[MACE-MPA-0 (machine-learned potential)] Ti₄W₅ (I4/mmm): average volume per atom = 16.3 Å^3/atom
[DFT (PBEsol)] Ta₃NbO₁₀ (P1), +1.5% uniaxial strain along [100]: E(ε) − E(0) = 1.240 meV atom⁻¹, σ_uniaxial (tensile > 0) = 2.403 GPa
[DFT (PBEsol)] L12 FePt₃ (Pm-3m), -0.8% biaxial strain in the (001) plane (remark: not the ground state): net magnetization = 1.06 μB per atom; vs measured: unstrained FePt3 (disordered fcc, Fm-3m): saturation moment per atom 1 μB (disordered by cold working, low temperature)
[GFN1-xTB (tight binding)] WNb2S6 (P-6m2) (remark: doubtful: it relaxed to a cell whose proportions differ from the given one's by over 8%): B0 = 62 GPa
[DFT (PBEsol)] Sr₃MgFe₂O₉ (P-3m1), -4.5% biaxial strain in the (0001) plane: average volume per atom = 10.6 Å^3/atom
[RS-DDH] KCN (potassium cyanide) (R3m), at 5 GPa: computed smallest direct gap = 9.268 eV
[DFT-LDA] Cd₂GeSe₄ (P1): computed bandgap energy = 0.19 eV
[SOGGA] Nb₂PdTe₄ (C2/m): ΔHf = -0.47 eV per atom